{"formula": "double perovskite La₂ZnIrO₆", "case": "gap: own", "xc": "Meep, on r2SCAN", "mask's difference in best focus between two pitches [nm]": 11.5, "contrast of the mask's dense lines [%]": 99.9}
{"formula": "AgAu7", "sg": "Fm-3m", "case": "gap: HSE06", "xc": "an index that was given by hand", "remark": "with an index that was given by hand", "mask's difference in best focus between two pitches [nm]": 8.6, "thickness for an optical density of 3 at 193 nm [nm]": 73, "contrast of the mask's dense lines [%]": 96.3, "film's refractive index n at 193 nm": 1.40, "film's extinction coefficient k at 193 nm": 1.50}
{"formula": "rhombohedral BiSc₃Te₂", "sg": "R3̄m", "case": "gap: HSE06", "xc": "Meep, on r2SCAN+rVV10", "mask's difference in best focus between two pitches [nm]": 6.8, "contrast of the mask's dense lines [%]": 95.1}
{"formula": "Sc3Ti5N8", "sg": "R-3m", "case": "gap: HSE06", "xc": "an index that was given by hand", "remark": "with an index that was given by hand", "mask's difference in best focus between two pitches [nm]": 11.4, "thickness for an optical density of 3 at 193 nm [nm]": 59, "contrast of the mask's dense lines [%]": 93.9, "film's refractive index n at 193 nm": 1.20, "film's extinction coefficient k at 193 nm": 1.88}